Crystal	Case	Functional	Remark	Result
free pair of neutral yttrium and iridium atoms	zero of energy at infinitely separated atoms, lowest electronic state obtained	scalar-relativistic MP2	not checked against measurements; lacks spin-orbit coupling, which matters here; far from CCSD(T), as second order isn't enough	interaction energy (1.5 Å apart) 12.57 eV; interaction energy (1.6 Å apart) 3.984 eV; interaction energy (1.8 Å apart) -4.411 eV; interaction energy (2 Å apart) -6.923 eV
atomic O adlayer on Si-terminated Mo$_3$Si(110)	periodic surface cell of 1.35 square nanometres	rev-vdW-DF2	not checked against measurements; the surface itself rearranges; may be far too high, as forms that rebuild the surface were set aside	mean formation energy per adsorbate (17.0 per nm², against O2(g)) -3.06 eV
gas-phase dissociative ionization e⁻ + Zn(allyl)Cl → Zn(allyl)⁺ + Cl + 2 e⁻	-	r²SCAN-D4//ωB97X-D3(BJ)	not checked against measurements	thermochemical threshold energy at 0 K 11.53 eV
amorphous SiO2 with 4.1 OH per nm²	tetrakis(ethylmethylamido)hafnium adsorbed on a full inhibitor layer of (dimethylamino)trimethylsilane (bound by SiMe3(NMe2) + H* → SiC3H9* + C2H7N; 2.8 per nm²), 1.45 nm² cell	transition-state theory on ωB97M-V//r²SCAN+rVV10	not checked against measurements; one patch of a glass that a learned potential made; the slab has a lower form; with estimated vibrations	log10 of the rate constant of molecular desorption in s⁻¹ (150 °C) 11.1; log10 of the rate constant of molecular desorption in s⁻¹ (250 °C) 12.9